DFT (PBEsol) run on rhombohedral Mo2CoPtAl8 (space group R3), -1.5% biaxial strain in the (10-10) plane finished: density of states within about 0.4 eV of the Fermi energy = 0.385 states/eV per atom, energy difference ΔE with respect to the unstrained lattice = 6.147 meV/atom, mean in-plane normal stress in the tension-positive convention = -4.517 GPa
DFT-LDA run on orthorhombic VO2 (space group Pbcn) finished: density of states within about 0.4 eV of the Fermi energy = 0.548 states/eV per atom, near-E_F spin polarization = 71.70 %, largest local magnetic moment (spin contribution) = 0.799 μ_B